a Mn$_5$Co$_2$(110) slab (space group #15) (d$_{slab}$ = 7.9 Å) was studied in SOGGA (remark: doubtful), where its work function Φ equals 4.36 eV.
Within GAM, a MgYAl$_4$(10$\bar{1}$0) slab (space group #164) (d$_{slab}$ = 14.3 Å) is found to have a theoretical bandgap energy of 0.00 eV.
Within SOGGA, a NaMoF$_6$(001) slab (space group #225) (d$_{slab}$ = 12.6 Å) is found to have a net magnetic moment μ of 0.12 μB per atom.
Within r2SCAN, Pb substituting for Sc (site 1 of 2) in Sc3InO6 (space group R-3) (1 in 12) is found to have a total magnetic moment per cell of 0.999 μ_B and a largest atomic spin magnetic moment of 0.262 μ_B.
Within r2SCAN, neutral $\mathrm{H_{i}}$ in Ta$_6$W$_5$Ru (space group #71) (simulation box of 24 atoms) is found to have a maximum atomic displacement in the host lattice of 0.059 Å.
Within r2SCAN, ordered Sc$_2$S$_{0.5}$Se$_{2.5}$ (space group #12) is found to have an a of 16.61 Å, a unit cell dimension b of 3.817 Å and a c of 7.738 Å.
Within MACE-MPA-0 (machine-learned potential), SrCu$_2$In$_5$ (space group #12) is found to have a mean atomic volume of 23.7 Å³/atom.
Within HSE06, neutral $\mathrm{V_{La}}$ (7-fold site) in La$_5$Pb$_3$Sb (space group #193) (36-atom supercell, elemental reference states) (remark: doubtful: it includes the strain energy of another functional's geometry) is found to have a formation enthalpy of 3.06 eV.
a Hf$_4$NbN$_4$(001) slab (space group #87) (d$_{slab}$ = 9.1 Å) was studied in HSEsol, where its density of states within about 0.2 eV of the Fermi energy equals 0.281 states/eV per atom.
SrMg$_5$Te$_5$Se (space group #8) was studied in PBEsol, where its reciprocal of the direction-averaged inverse hole effective mass equals 0.317 m₀ and its ΔE$_{mix}$ vs. C2/m SrMg$_5$Te$_6$ and C2/m SrMg$_5$Se$_6$ equals 11.04 meV per atom.
A sheet of TeAsI (space group P21/m) (3 layers) was studied in PBEsol+D3(BJ), where its electron affinity (EA) equals 4.44 eV.
a Ca$_2$AgAuAs$_2$(11$\bar{2}$0) slab (space group #187) (d$_{slab}$ = 6.6 Å) was studied in r2SCAN, where its VBM depth below vacuum equals 4.44 eV.
Within r2SCAN, LaTl$_5$Te$_4$ (space group #12) is found to have a mean atomic volume of 38.4 Å³/atom.
Within r2SCAN, a neutral Pt vacancy (site 3 of 3) in Ca2Pt4AgGa3 (space group P-4m2) (40-atom cell, from the pure elements) is found to have a formation enthalpy of 1.20 eV.
U$_2$Ni$_2$In (space group #127) was studied in HSE06 (remark: doubtful: the average over energy may be far from the value at the Fermi level itself, and can even change the other way), where its spin polarization near the Fermi level equals 10.21 %.
Within HISS, a Sc$_2$CoAl$_4$Ge$_2$(100) slab (space group #139) (d$_{slab}$ = 8.0 Å) is found to have a density of states within about 0.2 eV of the Fermi energy of 0.409 states/eV per atom.
Within PBEsol, the (111) surface of K2NiF6 (space group Fm-3m) (14.0 Å film) is found to have a theoretical bandgap energy of 1.76 eV.
Within HSE06, Cd substituting for Ga (site 3 of 5) in Rh3Ga5 (space group P-1) (1 in 20) is found to have a substitution energy E$_{sub}$ of 1.11 eV.
Within BEEF-vdW, BaPd$_6$Si$_4$ (space group #187) is found to have a density of states within about 0.4 eV of the Fermi energy of 0.418 states/eV per atom.
Within SCAN+rVV10, a CsSrBi(101) slab (space group #129) (d$_{slab}$ = 9.6 Å) is found to have an electron affinity (EA) of 1.79 eV.
$\mathrm{S_{P}}$ in BaPd$_2$PSb (space group #69) (substitution level 1/6) was studied in LDA, where its density of states within about 0.4 eV of the Fermi energy equals 0.440 states/eV per atom.
Within r2SCAN, $\mathrm{In_{Si}}$ in Hf$_2$TiSiO$_8$ (space group #119) (substitution level 1/4) is found to have an a of 6.688 Å, a c of 6.325 Å, a mean dopant–neighbour distance over the 4 closest atoms of 2.001 Å and an atomic volume change ΔΩ/Ω$_0$ of 2.842 %.
The (10-10) surface of Hf6GaBi2 (space group P-62m) (19.7 Å film) was studied in r2SCAN, where its theoretical bandgap energy equals 0.00 eV.
Within HISS+SOC, an Y$_2$Pt$_2$Sn(100) slab (space group #127) (d$_{slab}$ = 3.8 Å) (remark: doubtful: it includes the strain energy of another functional's geometry) is found to have a specific surface energy of 1.47 J/m^2.
$\mathrm{P_{Se}}$ (site 2 of 3) in BaSe$_3$ (space group #18) (substitution level 1/24) was studied in MS-PBEl (remark: doubtful: it includes the strain energy of another functional's geometry), where its substitution energy E$_{sub}$ equals 1.64 eV.
Within PBEsol, neutral $\mathrm{V_{W}}$ (next to 4 Ti and 4 W) in TiTaW$_2$ (space group #216) (simulation box of 32 atoms) is found to have a density of states within about 0.4 eV of the Fermi energy of 1.109 states/eV per atom.
Nb2Mo3S7Se3 (space group Cm) was studied in HSE06+D3(BJ) (remark: doubtful: it includes the strain energy of another functional's geometry), where its E$_{form}$ equals -1.05 eV/atom.
Within r2SCAN, a two-dimensional crystal of SrS$_2$O$_6$ (space group #146) (4 layers thick) is found to have a VBM depth below vacuum of 8.31 eV.
Ni4Cu3 (space group I4/mmm) was studied in HSE06, where its theoretical bandgap energy equals 0.00 eV.
$\mathrm{Ge_{As}}$ in Sr$_5$As$_3$ (space group #193) (substitution level 1/12) was studied in PET-MAD-S 1.6 (machine-learned potential), where its substitution energy E$_{sub}$ equals 1.43 eV.
a TaCrGe(10$\bar{1}$0) slab (space group #189) (d$_{slab}$ = 11.6 Å) was studied in PBEsol, where its work function Φ equals 4.54 eV.
PdAgSn4 (space group P4/mmm) was studied in HSE06, where its theoretical bandgap energy equals 0.00 eV.